DFT results

According to r2SCAN, Hf4TiZn3 (space group P4/mmm, tetragonal) has a Vzz(Ti) of 3.40 ×10²¹ V/m², a Ti quadrupolar asymmetry parameter ηQ of 0.00, a magnitude of the Ti quadrupole coupling constant of 20.3 MHz and a highest NQR transition frequency for Ti of 4.35 MHz.